Simulation summary

Q: What does LAK give for a neutral missing aluminum atom (v_Al) in cubic AlN (F-43m) (simulation box of 32 atoms)?
A: The net spin moment of the cell is 3 μB and the largest spin moment on one atom is 0.477 μB.

Q: What does PBEsol give for sulfur-site chlorine (Cl_S) (site 3 of 3) in monoclinic W2Mo3S3Se7 (Cm) (site fraction 1/6) (remark: doubtful: the moment doesn't fit the electron count, so bands are partly filled on this k-mesh)?
A: The net spin moment of the cell is 0.534 μB and the largest spin moment on one atom is 0.308 μB.

Task: estimate the r2SCAN result for Sb substituting for Mg (site 2 of 2) in Mg2Zn3S5 (R3m) (1 in 8).
Answer: net spin moment of the cell 1 μB and largest spin moment on one atom 0.238 μB

Task: estimate the PBE+D3 result for sulfur-site iodine (I_S) (site 2 of 6) in trigonal Sn2S3Se (P3m1) (doped with 5.56% iodine) (remark: doubtful).
Answer: net spin moment of the cell 0.000 μB and largest spin moment on one atom 0.000 μB

Q: What does LDA give for a neutral missing magnesium atom (v_Mg) in rhombohedral CaMg3O8 (R-3) (simulation box of 24 atoms)?
A: The net spin moment of the cell is 2 μB and the largest spin moment on one atom is 0.243 μB.

Q: What does r2SCAN give for a neutral missing rhenium atom (v_Re) (site 3 of 4) in monoclinic MgHfRe2Fe2 (Pm) (simulation box of 36 atoms) (remark: doubtful)?
A: The net spin moment of the cell is 21.21 μB.

Q: What does WC give for oxygen-site chlorine (Cl_O) in hexagonal Cs3CuO (P63/mmc) (site fraction 1/6) (remark: doubtful)?
A: The net spin moment of the cell is 0.046 μB and the largest spin moment on one atom is 0.002 μB.

Q: What does PBEsol give for a neutral missing phosphorus atom (v_P) (site 3 of 6) in trigonal In3GaAl2P6 (P3m1) (simulation box of 36 atoms) (remark: doubtful: the moment doesn't fit the electron count, so bands are partly filled on this k-mesh)?
A: The net spin moment of the cell is 0.501 μB and the largest spin moment on one atom is 0.052 μB.

Task: estimate the PBEsol result for a neutral missing nitrogen atom (v_N) (site 2 of 4) in α-Si3N4 (simulation box of 28 atoms).
Answer: net spin moment of the cell 1 μB and largest spin moment on one atom 0.048 μB

Q: What does PBEsol+U give for tantalum-site tungsten (W_Ta) in orthorhombic Ta2O5 (Pbam) (site fraction 1/8) (remark: doubtful)?
A: The net spin moment of the cell is 0.044 μB and the largest spin moment on one atom is 0.017 μB.

Q: What does revPBE+D3(BJ) give for tin-site bismuth (Bi_Sn) (site 2 of 2) in orthorhombic Sn3GeO8 (Immm) (site fraction 1/6) (remark: doubtful)?
A: The net spin moment of the cell is 0.151 μB and the largest spin moment on one atom is 0.028 μB.

Q: What does r2SCAN give for a neutral K vacancy in KYOS (Pmm2) (32-atom cell)?
A: The net spin moment of the cell is 1 μB and the largest spin moment on one atom is 0.339 μB.